compound, space group, functional, remark, result
Ta4ZnSiC2, No. 187, r2SCAN, -, R at λ = 450 nm 48 %; R at λ = 550 nm 48 %; R at λ = 633 nm 51 %; R at λ = 650 nm 52 %
TiIrPtGa, No. 119, r2SCAN, -, optical absorption per unit volume of a small spherical particle in water between 400 and 700 nm 7.7 μm²/μm³; optical absorption per unit volume of a small spherical particle in water between 700 and 1350 nm 3.4 μm²/μm³
KBaMnO4, Pnma, r²SCAN+U, -, electron effective mass along the b axis 1.4 m0; effective electron mass in the c direction 15 m0; electron effective mass along the a axis 24 m0
YScTe2, No. 166, r²SCAN+rVV10, -, average Y Bader charge 1.63 e; average Sc Bader charge 1.50 e; average Te Bader charge -1.56 e
TaMnSi, No. 38, r2SCAN, "metallic, and in good metals electrons carry most of the heat", Pugh's ratio B/G 1.51; longitudinal speed of sound 5.52 km s⁻¹; transverse speed of sound 3.28 km s⁻¹; average acoustic velocity 3.63 km s⁻¹; Debye temperature T_D 448 K; minimum phonon thermal conductivity 1.2 W m-1 K-1
LaNi6Zn6, No. 71, r2SCAN, -, number of electrons in occupied 5d states per La atom 2.9; DOS-weighted average of E − E_F over occupied La 5d states -2.88 eV; number of electrons in occupied 4f states per La atom 0.2; DOS-weighted average of E − E_F over occupied La 4f states -1.89 eV; number of electrons in occupied 3d states per Ni atom 9.0; DOS-weighted average of E − E_F over occupied Ni 3d states -1.72 eV
MoRh2Zn, P4/mmm, r2SCAN, -, elastic shear modulus 113 GPa; Young's modulus 293 GPa; Poisson ratio (ν) 0.29; mass density 10.9 g cm⁻³; hydrostatic bulk modulus 232 GPa; universal anisotropy factor A_U 0.52
C4H5AgN4S2, No. 2, r²SCAN+rVV10, -, incompressibility 13 GPa
Hf3Si, No. 223, r2SCAN, -, lightness in the CIE L*a*b* color space 80; redness (a*) 0.00; b* coordinate in CIELAB colour space 4; CIELAB chroma C* 4
TlMnP3O9, No. 62, r²SCAN+U, -, cell volume per atom 15 A^3/atom
Au4In, P21/c, r2SCAN, -, electronic density of states N(E_F) with SO coupling 0.29 per eV per atom
TaCrSi, No. 189, r2SCAN, "metallic, and in good metals electrons carry most of the heat", Pugh's ratio B/G 1.75; longitudinal speed of sound 6.34 km s⁻¹; transverse speed of sound 3.61 km s⁻¹; average acoustic velocity 4.01 km s⁻¹; Debye temperature T_D 499 K; minimum phonon thermal conductivity 1.3 W m-1 K-1
Mn2FeZn, No. 99, r2SCAN, -, optical absorption per unit volume of a small spherical particle in water between 400 and 700 nm 18 μm²/μm³; optical absorption per unit volume of a small spherical particle in water between 700 and 1350 nm 4.3 μm²/μm³
C10H11BrClNO3, P21, HSE06, -, calculated energy band gap 4.8 eV
Y6TeSe3S2, C2/m, r2SCAN, -, ρλ product along the least favorable axis 30.0 ×10⁻¹⁶ Ω m²
LaLuO2, R-3m, r2SCAN, -, EFG tensor eigenvalue V_zz for La -11.3 ×10²¹ V/m²; η_Q(La) 0.00; modulus of the lanthanum nuclear quadrupole coupling e²Qq/h 56.3 MHz; highest pure quadrupole resonance frequency of lanthanum 12.1 MHz; EFG tensor eigenvalue V_zz for Lu 13.6 ×10²¹ V/m²; η_Q(Lu) 0.00